Compound  Space group  lab value  Method  Result
half-Heusler ErPdBi  -  Young's modulus 110 GPa (half-Heusler, polycrystal, PEM)  DFT (PBEsol)  shear modulus (isotropic average) 43.3 GPa; Young's modulus of a randomly oriented polycrystal 112 GPa; orientation-averaged Poisson's ratio 0.298; single-crystal elastic constant C11 147 GPa; single-crystal elastic constant C12 65.4 GPa; single-crystal elastic constant C13 65.4 GPa
A15 Mo3Al  Pm-3n  -  r2SCAN meta-GGA  volume per atom 15.1 Å^3/atom